DFT results

With r²SCAN, we obtain for an In atom (bonded to 5 O; 3.81 Å from the defect) at an O vacancy holding one H (charge +1; as H on metal; the missing O was bonded to 3 Ga and 1 Zn; nearest metals Ga at 2.1 Å, Zn at 2.2 Å, Ga at 2.4 Å, Ga at 2.5 Å and Ga at 3.1 Å) in a-InGaZnO4 (low density, 5.53 g/cc) (remark: such values missed their lab check, which had only other elements; a learned potential made the glass; the structure isn't a minimum in HSE06) a ¹¹⁵In quadrupolar coupling constant C_Q of 115 MHz and an asymmetry parameter η of the electric field gradient tensor of 0.80.